Computed values

With rev-vdW-DF2, we obtain for solid Rh(C15H27Si)(C6H10) (C15H27Si has SMILES Cc1c(C)c([Si](C)(C)C(C)(C)C)[c-](C)c1C, C6H10 has SMILES C=C(C)C(=C)C) (P-1 molecular crystal with 2 formula units in the primitive unit cell) a mean bond length ⟨d(Rh–C)⟩ of 2.180 Å, a closest intermolecular C···H contact of 2.64 Å, a closest intermolecular H···H contact of 2.17 Å and a closest intermolecular C···C contact of 3.63 Å.

With transition-state theory on r2SCAN on r2SCAN+rVV10 geometries, we obtain for one Ar atom in fluorinated silicate glass (SiOF) containing 7 at.% F (Si36F8O68 cell) (remark: not checked against measurements; the glass is a bond-switching model; may hold only below about 10^5 Pa; uncertain by an order of magnitude or more; a real film may be far more permeable) a median log10 gas permeability over 5 cells (mol·m⁻¹·s⁻¹·Pa⁻¹, dilute limit, 25 °C) of -29.1.

Calculations on an ordered substitutional alloy with Be occupying 1/8 of the Al sites in AlN in P63mc, #186 (hexagonal wurtzite, P3m1-symmetric Al7BeN8 cell with no net charge, stretched along [0001], free of lateral and shear stress) with r2SCAN yield a lateral strain in the [2-1-10] direction at 11.2% elongation of -1.9 %.

Calculations on interstitial O near the a-HfO2/a-InGaZn4O7 interface (in amorphous HfO2, 4.3 Å away from interface 1, relaxed coordination 2 × Hf + 1 × O in charge state +2 and 3 × Hf in charge state -2) with HISS (remark: one site in one model; the glass itself may hold the carrier; not converged with the cell's size; the same calculation in HSE06 missed its lab check) yield a (0/-2) charge transition level above the VBM of amorphous InGaZn4O7 of 2.55 eV.

Calculations on the reaction SiN(C(CH3)(NCH3))(CH3)* → Me-amd* + Si* on Si-terminated MnP-type RhSi(011) (axes b < a < c) (Me-amd: N,N'-dimethylacetamidinate) with optB88-vdW//rev-vdW-DF2 (remark: the same calculation in rev-vdW-DF2 missed its lab check) yield a reaction barrier measured from the adsorbed reactant of 0.84 eV.

With LAK + Landauer transport, we obtain for S solutes at the symmetric Σ11 (113)[1-10] tilt boundary in fcc Cu (substitutional at Cu site, 4.72 solute atoms/nm²) (remark: the same calculation in r2SCAN missed its lab check on pure metals' clean boundaries; may not be converged) an increase in resistance-area product over the clean boundary of 0.718 fΩ m², a RA product of 0.785 fΩ m², an average reflection probability R of 47.1 % and an area-normalized Landauer conductance of 0.5996 ×10¹⁵ S/m².

Calculations on an O atom (of a hydroxyl; neighbours Zn at 2.11 Å (which has 5 O), In at 2.24 Å (6 O), Zn at 2.48 Å (5 O); H at 0.988 Å; 0.99 Å from the defect) at interstitial H (charge -1; as a hydroxyl; nearest metals In at 2.5 Å, In at 2.5 Å, In at 2.7 Å, Zn at 2.8 Å and Zn at 2.8 Å) in amorphous phase of InGaZnO4 (3 K/ps quench) with HSE06 ΔSCF on r2SCAN geometries (remark: a learned potential made the glass; it may ionize in a larger cell; metals trap two of the electrons, and in HSE06 such forms are almost never as stable as charge +1; includes a lasting rearrangement of the glass; without the cell's charged background, about 0.2 eV higher per unit of positive charge) yield an O 1s core-level binding energy shift relative to the O average in the defect-free film of 0.38 eV.

Calculations on the point defect As(C) in diamond (C) (charge 0, spin 1/2, about C3v symmetry, nucleus: C with 4 C at 1.54 to 1.56 Å, 2.96 Å from the atom with the most spin, mean of 3 alike) with HSE06 (remark: the cell is far too small for this state) yield a smallest-magnitude principal value of the ¹³C hyperfine tensor of 44.0 MHz, an A(¹³C) principal value (second largest in magnitude) of 44.6 MHz, a largest-magnitude principal value of the ¹³C hyperfine tensor of 46.8 MHz and a core polarisation term of the ¹³C isotropic HFCC of 0.63 MHz.

Calculations on the reaction BH2* → BH* + H* on Mo(110) with RPBE//rev-vdW-DF2 (remark: not checked against measurements) yield a reaction energy E_rxn, non-interacting separate adsorbates of 0.12 eV.

Calculations on the gas-phase dissociative electron attachment e⁻ + NbH2 → NbH + H⁻ with PBE0-D3(BJ)//ωB97X-D3(BJ) (remark: not checked against measurements) yield a minimum energy thermochemically required for the reaction at 0 K of 1.99 eV.

Calculations on the dissociation of an isolated CF3CH2CHF2 molecule into CHF2CHCF3 and H⁻ upon capture of a free electron (parent molecule: 1,1,1,3,3-pentafluoropropane) with ωB97M-V//ωB97X-D3(BJ) (remark: not checked against measurements) yield a minimum energy thermochemically required for the reaction at 0 K of 3.68 eV.

Calculations on the point defect H(i) in cuprite Cu2O with HSE06 yield a nearest-neighbour distance d_NN of H (neighbour: Cu), charge +1 of 1.78 Å, a nearest-neighbour distance d_NN of H (neighbour: Cu), charge 0 of 1.79 Å and a nearest-neighbour distance d_NN of H (neighbour: Cu), charge -1 of 1.58 Å.

With scalar-relativistic CCSD(T), we obtain for an isolated neutral Cl–Bi atom pair (lowest electronic state found, classical scattering, repulsive part of the potential, vs. center-of-mass energy) (remark: not checked against measurements) a transport cross section at 100 eV of 4.85 Å², a transport cross section at 300 eV of 2.93 Å², a transport cross section at 1000 eV of 1.55 Å² and a transport cross section at 3000 eV of 0.788 Å².

Calculations on antiperovskite CTlY3 in Pm-3m, #221 (r2SCAN-relaxed structure) with HSE06 + Boltzmann transport with a constant mean free path (remark: not checked against measurements; its Fermi surface is small, so slight doping could change this greatly) yield a three-axis-averaged transverse orbital Δρ/ρ(0) at Bℓ = 100 T nm (ℓ the mean free path) of 8.2 %, a three-axis-averaged transverse orbital Δρ/ρ(0) at Bℓ = 1000 T nm (ℓ the mean free path) of 280 %, a three-axis-averaged longitudinal orbital magnetoresistance at Bλ = 100 T·nm of 1.9 % and a three-axis-averaged longitudinal orbital magnetoresistance at Bλ = 1000 T·nm of 14 %.

With r2SCAN, we obtain for the point defect B(i) in monoclinic HfO2 in P21/c, #14 (charge +3, C1 symmetry, local vibrational mode: the 3rd highest of 3, mostly of atoms other than the defect's B) (remark: the structure may be metastable in r2SCAN; may lie within the host's longitudinal optical band) a squared amplitude of the normalised mass-weighted eigenvector on one O atom at a distance of 1.49 Å from the defect B of 0.41, a squared amplitude of the normalised mass-weighted eigenvector on one O atom at a distance of 1.52 Å from the defect B of 0.19, a squared amplitude of the normalised mass-weighted eigenvector on one O atom at a distance of 1.43 Å from the defect B of 0.16, a squared amplitude of the normalised mass-weighted eigenvector on one O atom at a distance of 1.46 Å from the defect B of 0.12 and a fractional contribution of the defect's boron atom to the kinetic energy of the mode of 0.06.

With rev-vdW-DF2, we obtain for W((CH3)3CN) adsorbed on Si-terminated tetragonal WSi2(112) a Bader net charge Q_ads of 0.26 e, an adsorbate-induced work function change, one adsorbate per 1.24 nm² of -0.36 eV and a harmonic ν_max of the adsorbate of 3021 cm^-1.